Calculated properties

According to r2SCAN+rVV10//rev-vdW-DF2, the reaction RhCl(CO)2* → RhCl(CO)* + CO* on Rh(211) precovered with 5.6 Al per nm² (1.07 nm² cell) (remark: the same calculation in rev-vdW-DF2 missed its lab check on clean surfaces' barriers; a ligand is bound by another atom than usual; an adsorbed state may be short-lived; it may split as it lands; the slab's lower magnetic state isn't used) has an energy barrier for the surface reaction from the adsorbed initial state of 0.07 eV.
At the RPBE//rev-vdW-DF2 level, the reaction Ru(dmbd)(CO)3* → Ru(CH3C(CH)C(CH2)CH3)(CO)3* + H* on Ru(0001) precovered with 3.8 NH per nm² (1.59 nm² cell, dmbd: 2,3-dimethylbutadiene) (remark: a ligand is bound by another atom than usual; DFT didn't follow the whole path) shows an energy barrier for the surface reaction from the adsorbed initial state of 0.79 eV.